Simulation summary

Al(CH3)2Cl2 on the Al/Ru-terminated (110) surface of RuAl; rev-vdW-DF2 (remark: a bond is so stretched that an adsorbate may be little more than its pieces; some starts fell apart, so it may be short-lived); Al-C bond length within the adsorbate 1.95 Å; C-H bond length within the adsorbate 1.20 Å; longest Al-Cl bond length within the adsorbate 2.74 Å